Calculated properties

Calculations on a (1 1 4) slab of Sn5SbTe4 (space group I4/mmm) with r2SCAN+rVV10 yield a work function of 4.51 eV. Calculations on Sr2NiUO6 (space group P21/c) with HSEsol (remark: the magnetic order is undecided) yield a largest site-resolved magnetic moment of 1.69 Bohr magnetons and a μ_0M_s of 0.00 T. With r2SCAN meta-GGA, we obtain for a (1 0 0) slab of Ca3Ti2O7 (space group Cmcm) an E_surf of 1.01 J/m2. Experimentally, GaAs0.75Sb0.25 (alloy, F-43m) has a band gap of 1.08 eV (film, 300 K, photoemission). With G0W0 with spin-orbit coupling, we obtain for Ga4SbAs3 (space group P-43m) a computed band-gap energy of 0.75 eV. Calculations on Mn2FeAl3 (space group C2/m) with r2SCAN, with independent particles yield an optical constant k of the film at 248 nm of 2.34 and a film refractive index at 248 nm of 2.29. Calculations on CdBeS2 (space group I-42d) with at 0 K, r2SCAN yield a maximum clamped Pockels coefficient r^S of 2.11 pm/V, a largest clamped electro-optic figure of merit n³r/ε with ε along the field of 3.04 pm/V and a constant-strain EO figure of merit n³r in the most favorable direction of 27.3 pm/V. With r2SCAN meta-GGA, we obtain for Ca10(PO4)6S (space group P-3) a highest AO figure of merit for longitudinal acoustic waves of 0.45 10⁻¹⁵ s³/kg, a max. Brillouin FOM (n⁷p²/ρv) of 38.9 10⁻⁹ m² s/kg, a pressure coefficient of the mean refractive index of 3.16 10⁻³ per GPa and a max. stress optical coefficient (SOC) of 1.72 per TPa. Calculations on Cu4HfSe4 (space group P-43m) with HSE06 hybrid DFT yield a computed band-gap energy of 2.45 eV.